Calculated properties

* Co3RhTe8 (space group C2/m, #12): r²SCAN+rVV10 density of states at the Fermi level 0.44 per eV per atom
* Sr2Cu7 (space group R-3m, #166): r²SCAN product of resistivity and electron mean free path along the least favourable axis 23.3 ×10⁻¹⁶ Ω m²
* CuBr2·4H2O (space group P21/c, #14): r²SCAN+rVV10 shifted to the HSE06 gap n (λ = 589 nm, E nearly ⊥ ab) 1.65, n(589 nm) at 4° from the a axis 1.86, refractive index n along [010] at λ = 589 nm 1.97
* K3AgF7 (space group Cm, #8): r²SCAN ⟨V_Bader⟩(K) 19.8 Å^3, ⟨V_Bader⟩(Ag) 11.1 Å^3, ⟨V_Bader⟩(F) 15.8 Å^3